r2SCAN+rVV10 gives HfO2, polar orthorhombic Pca21 structure, O sublattice 3.12% vacant with no charge compensation (film normal (001), +2% biaxial strain, Hf32O62 supercell, collective polarization reversal by polar-spacer layer role swap) (remark: not checked against measurements) an E_reversed − E_initial (dopants fixed in place) of 18.3 meV per formula unit and a Ps along c (ΔP/2) of 47.6 μC/cm2.